According to PBE, HfZrB2 (P4/mmm) has a bulk modulus K of 167 GPa. At the PBE level, Au3Cu3Sn2 (R-3m) shows a V/N of 17.5 Å³/atom.